Computed values

We ran PBE0 on Al$_{2}$KRbF$_{8}$ (Cmmm) (remark: doubtful: it includes the strain energy of another functional's geometry) and found that its mixing enthalpy with respect to P4/mbm KAlF$_{4}$ and P4/mbm RbAlF$_{4}$ is 1.263 meV per atom.